SiHMe3 adsorbed on bare MgO(100), coverage 0.71 per nm², intact | r²SCAN+rVV10 | d_min(H_ads-Mg_surf): 2.19 Å